| formula | symmetry | functional | film k at 248 nm | film refractive index at 248 nm |
|---|---|---|---|---|
| cubic AlMoFe2 | Fm-3m, No. 225 | r2SCAN, with independent particles | 2.53 | 1.57 |
| orthorhombic Cd5AuBa2 | Amm2, No. 38 | r2SCAN, with independent particles | 1.85 | 0.94 |
| SrAg2Si2 | I4/mmm | r2SCAN, with independent particles | 2.22 | 1.57 |
| monoclinic Ga2Pd2Mg7 | C2/m, No. 12 | r2SCAN, with independent particles | 2.20 | 0.77 |
| orthorhombic RuCaO4 | Pbcn, No. 60 | r2SCAN with the gap of HSE06, with independent particles | 1.33 | 2.24 |
| orthorhombic Fe2HoCaO6 | Pmn21, No. 31 | r2SCAN with the gap of HSE06, with independent particles | 1.18 | 1.57 |
| Sr2Bi2O2Te3 | C2/m | r2SCAN with the gap of HSE06, with independent particles | 1.75 | 1.32 |
| orthorhombic GdCN2F | Cmcm, No. 63 | r2SCAN with the gap of HSE06, with independent particles | 0.21 | 2.48 |
| NiV2O6 | P-1 | r2SCAN+U with the gap of HSE06, with independent particles | 1.36 | 2.80 |
| CuMgInTe3 | C2221 | r2SCAN with the gap of HSE06, with independent particles | 1.81 | 2.78 |
| V2C | P-3m1 | r2SCAN+D4, with independent particles | 2.46 | 1.64 |
| γ-germanium monotelluride | Pnma, No. 62 | r2SCAN+rVV10 with the gap of HSE06, with independent particles | 2.45 | 0.65 |
| tetragonal Tl2Hg2Ba | P42/mnm, No. 136 | r2SCAN+rVV10, with independent particles | 2.04 | 0.76 |
| rhombohedral RuNd6O12 | R-3, No. 148 | r2SCAN with the gap of HSE06, with independent particles | 0.14 | 2.16 |
| CoAl2O4 | Fd-3m | r2SCAN+U with the gap of HSE06, with independent particles | 0.00 | 1.95 |
| Er7Ni2Te2 | Imm2 | r2SCAN+rVV10, with independent particles | 1.89 | 2.11 |
| RbAu4Pb4 | P42/nmc | r2SCAN, with independent particles | 1.94 | 1.04 |
| triclinic V6Cu11O26 | P-1, No. 2 | r2SCAN+U with the gap of HSE06, with independent particles | 0.75 | 2.70 |
| CaSnI4 | P2/m | r2SCAN with the gap of HSE06, with independent particles | 1.28 | 2.66 |